Calculations on the (10-10) face of CoPdSb2 in P-3m1 (17.1 Å slab) with r2SCAN+rVV10 yield a calculated band gap of 0.00 eV.

Calculations on Hg3CdS2Te2 in Cm with AM05 yield a density of states within about 0.4 eV of the Fermi level of 0.095 states/eV per atom.

With vdW-DF2, we obtain for a neutral vanadium antisite on the aluminum site in V2AlN in R-3m (vs. pure elements, 28 atoms/cell) (remark: doubtful: it includes the strain energy of another functional's geometry) a formation energy of -0.47 eV.

With r²SCAN, we obtain for N substituting for S in Na2CdSTe in P3m1 (25% N) a net spin moment of the cell of 1 μB and a largest spin moment on one atom of 0.790 μB.